First-principles data

When orthorhombic HfZrTi₂Nb₄Ge₄ (Amm2, #38) (at 16 GPa) is calculated with DFT-HSE06, the theoretical band gap is 0.00 eV.